Calculated properties

Compound	Space group	System	Method	Remark	Result
pyrite-type PdSe2	-	(111)-oriented surface, 11.0 Å thick film	DFT-PBE	-	density of states within about 0.2 eV of the Fermi energy 0.703 states/eV per atom
ordered PtGe0.5Si0.5	#11	(010)-oriented surface, 3.7 Å thick film	DFT (LDA)	-	vacuum work function 5.0 eV
chalcopyrite CdGeAs2	I-42d	(110) surface, 8.4 Å film	DFT-r2SCAN	-	electron affinity (EA) 4.4 eV
CeCu2Ge2	#139	(100)-oriented surface, 4.1 Å thick film	DFT-PBEsol	-	spin polarization P close to the Fermi level 79.10 %; largest single-site spin moment (m_max) 0.706 μB
Sr2CuO2Br2	I4/mmm	(100) surface, 8.0 Å film	DFT (LDA)	-	E_surf 1.1 J/m²
ordered SnS0.25Se1.75	#6	-	PBE+D3	doubtful: it includes the strain energy of another functional's geometry	formation enthalpy -0.3 eV/atom
RuCoAl2	#225	zinc at the ruthenium position, site fraction 1/8	DFT-PBE	doubtful	substitution energy 1.0 eV
GaAlSe3	#9	(010)-oriented surface, 10.3 Å thick film	DFT-PBE	-	E_surf 0.3 J/m²
BeCu3O4	P3m1	-	DFT-PBEsol	-	a-axis lattice constant 2.908 Å; unit-cell edge length c 10.64 Å
In3GaSb3N	#6	-	DFT-PBEsol	-	V/N 27 Å³/atom
ordered PbS0.5Te0.25Se0.25	#42	-	DFT-PBE	-	theoretical bandgap energy 0.5 eV
ScInGa2O6	#146	-	DFT-PBEsol	-	elastic tensor component C44 75.44 GPa; νH 0.322; aggregate compressional wave velocity VP 7.061 km s⁻¹; polycrystalline shear wave velocity 3.615 km s⁻¹; θD^el 543.4 K